Calculated properties

the reaction Mo((CH3)3CN)2(N(CH3)2)2* → Mo(CH3C(CH2)(CH3)N)((CH3)3CN)(N(CH3)2)2* + H* on Mo(110) precovered with 1.7 N(CH3)2 per nm² (surface cell area 1.75 nm²) was studied in harmonic transition-state theory on rev-vdW-DF2 (remark: this method missed its lab check on clean surfaces' barriers; may be too fast, as any rise to the separated fragments isn't counted), where its log10 k$_{fwd}$ (s⁻¹) at 200 °C equals 9.0, its log10 k$_{fwd}$ (s⁻¹) at 300 °C equals 9.7, its log10 k$_{fwd}$ (s⁻¹) at 400 °C equals 10.2 and its log10 of the probability of reaction per impinging gas molecule at 300 °C, provided the layer does not block it equals 0.0.
Within harmonic transition-state theory on r2SCAN+rVV10//rev-vdW-DF2, the reaction Al(iPr-amd)(CH3)* → Al(CH3)* + iPr-amd* on Cu(111) (iPr-amd: N,N'-diisopropylacetamidinate) (remark: the same calculation in rev-vdW-DF2 missed its lab check on barriers; the saddle has no imaginary mode on a rigid slab) is found to have a log10 k$_{fwd}$ (s⁻¹) at 200 °C of -0.3, a log10 k$_{fwd}$ (s⁻¹) at 300 °C of 1.8, a log10 k$_{fwd}$ (s⁻¹) at 400 °C of 3.3 and a log10 of the site-normalized backward rate constant in s⁻¹ at unit coverages, 300 °C of 9.5.
the reaction RhCp(CO)2* → Rh(CO)2* + (Cp)* on Rh(111) precovered with 1.3 (Cp) per nm² (surface cell area 1.57 nm²) was studied in harmonic transition-state theory on optB88-vdW//rev-vdW-DF2 (remark: the same calculation in rev-vdW-DF2 missed its lab check on clean surfaces' barriers; it may split as it lands; DFT didn't follow the whole path; may be too fast, as any rise to the separated fragments isn't counted), where its log10 k$_{fwd}$ (s⁻¹) at 200 °C equals 7.6, its log10 k$_{fwd}$ (s⁻¹) at 300 °C equals 8.5 and its log10 k$_{fwd}$ (s⁻¹) at 400 °C equals 9.1.
the reaction MoHCp2* → MoH(Cp)* + (Cp)* on Si-terminated hexagonal MoSi2(10-11) was studied in harmonic transition-state theory on optB88-vdW//rev-vdW-DF2 (remark: the same calculation in rev-vdW-DF2 missed its lab check on barriers; the surface itself rearranges; a stray imaginary mode, so a lower structure may lie near; no saddle was found on the path), where its log10 k$_{fwd}$ (s⁻¹) at 200 °C equals 13.0, its log10 k$_{fwd}$ (s⁻¹) at 300 °C equals 13.1 and its log10 k$_{fwd}$ (s⁻¹) at 400 °C equals 13.1.